First-principles data

| compound | space group | system | functional | result |
|---|---|---|---|---|
| As3 In4 S1 | I-42m, tetragonal | - | isotropic Eliashberg theory in r2SCAN | T_c from the isotropic Eliashberg equations using r2SCAN with any SOC correction applied 0.4 K |
| TiZnAl2 | P4/mmm | - | isotropic Eliashberg theory in r2SCAN | T_c from the isotropic Eliashberg equations using r2SCAN with any SOC correction applied 0.0 K |
| N2 Sc1 Zr1 | R-3m, rhombohedral | spin-orbit: if heavy | isotropic Eliashberg theory in r2SCAN | T_c from the isotropic Eliashberg equations using r2SCAN with any SOC correction applied 4.3 K |
| Ir1 Se2 Th3 | Immm, orthorhombic | spin-orbit: if heavy | Eliashberg theory (on r2SCAN's linear response, with PBEsol's spin-orbit correction) | T_c from the isotropic Eliashberg equations using r2SCAN with any SOC correction applied 0.0 K; r2SCAN superconducting critical temperature from the anisotropic Eliashberg equations with any spin–orbit coupling (SOC) correction applied 0.0 K; λ 0.34; logarithmic average phonon frequency ω_log 9.9 meV; γ (r2SCAN, with SOC correction if any) 12.85 mJ/(mol K²); electron–phonon coupling constant times mean square phonon energy (r2SCAN, including any spin–orbit correction) 45 meV² |
| Al2 Zn1 Zr1 | P4/mmm, tetragonal | - | isotropic Eliashberg theory in r2SCAN | T_c from the isotropic Eliashberg equations using r2SCAN with any SOC correction applied 0.0 K |
| Ca3 Cu4 Zn4 | I-43m, cubic | - | isotropic Eliashberg theory in r2SCAN | T_c from the isotropic Eliashberg equations using r2SCAN with any SOC correction applied 0.0 K |
| Y2Cu2Si3 | Cmcm | spin-orbit: if heavy | isotropic Eliashberg theory in r2SCAN | T_c from the isotropic Eliashberg equations using r2SCAN with any SOC correction applied 0.0 K |
| Al1 Cu2 Ti1 | Fm-3m, cubic | - | isotropic Eliashberg theory in r2SCAN | T_c from the isotropic Eliashberg equations using r2SCAN with any SOC correction applied 0.0 K |
| Ca1 Ge2 Pd4 | P42/mnm, tetragonal | - | isotropic Eliashberg theory in r2SCAN | T_c from the isotropic Eliashberg equations using r2SCAN with any SOC correction applied 0.4 K |
| ScAl2Ge | I4/mmm | - | isotropic Eliashberg theory in r2SCAN | T_c from the isotropic Eliashberg equations using r2SCAN with any SOC correction applied 0.0 K |
| B1 Pd3 | Pnma, orthorhombic | - | isotropic Eliashberg theory in r2SCAN | T_c from the isotropic Eliashberg equations using r2SCAN with any SOC correction applied 0.0 K |
| Sr2Ni3 | Cmce | - | isotropic Eliashberg theory in r2SCAN | T_c from the isotropic Eliashberg equations using r2SCAN with any SOC correction applied 0.0 K |
| Zr4Rh7Ge6 | Im-3m | - | isotropic Eliashberg theory in r2SCAN | T_c from the isotropic Eliashberg equations using r2SCAN with any SOC correction applied 0.0 K |
| B1 Nb2 Ru6 | Fm-3m, cubic | - | isotropic Eliashberg theory in r2SCAN | T_c from the isotropic Eliashberg equations using r2SCAN with any SOC correction applied 0.7 K |
| D011 NiAl3 | - | - | isotropic Eliashberg theory in r2SCAN | T_c from the isotropic Eliashberg equations using r2SCAN with any SOC correction applied 0.0 K |
| H1 Mg1 Rh3 | Pm-3m, cubic | - | isotropic Eliashberg theory in r2SCAN | T_c from the isotropic Eliashberg equations using r2SCAN with any SOC correction applied 0.0 K |
| Ca3 Li5 Zn2 | P4/mbm, tetragonal | - | isotropic Eliashberg theory in r2SCAN | T_c from the isotropic Eliashberg equations using r2SCAN with any SOC correction applied 0.2 K |
| FeB-type TiSi | Pnma | - | isotropic Eliashberg theory in r2SCAN | T_c from the isotropic Eliashberg equations using r2SCAN with any SOC correction applied 0.0 K |
| Al7 La2 | P-3m1, trigonal | - | isotropic Eliashberg theory in r2SCAN | T_c from the isotropic Eliashberg equations using r2SCAN with any SOC correction applied 0.3 K |
| Er3 Rh1 Zn2 | P-3m1, trigonal | - | isotropic Eliashberg theory in r2SCAN | T_c from the isotropic Eliashberg equations using r2SCAN with any SOC correction applied 0.3 K |
| MAX-phase Nb2GeC | - | - | isotropic Eliashberg theory in r2SCAN | T_c from the isotropic Eliashberg equations using r2SCAN with any SOC correction applied 0.4 K |
| Hf1 Rh1 Ru1 Sc1 | F-43m, cubic | spin-orbit: if heavy | Eliashberg theory (on r2SCAN's linear response, with PBEsol's spin-orbit correction) | T_c from the isotropic Eliashberg equations using r2SCAN with any SOC correction applied 0.0 K; r2SCAN superconducting critical temperature from the anisotropic Eliashberg equations with any spin–orbit coupling (SOC) correction applied 0.0 K; λ 0.12; logarithmic average phonon frequency ω_log 17.8 meV; γ (r2SCAN, with SOC correction if any) 2.75 mJ/(mol K²); electron–phonon coupling constant times mean square phonon energy (r2SCAN, including any spin–orbit correction) 46 meV² |
| B2 RuGa | - | - | isotropic Eliashberg theory in r2SCAN | T_c from the isotropic Eliashberg equations using r2SCAN with any SOC correction applied 1.1 K |
| Sc2 Si2 Tc1 | P4/mbm, tetragonal | - | isotropic Eliashberg theory in r2SCAN | T_c from the isotropic Eliashberg equations using r2SCAN with any SOC correction applied 1.0 K |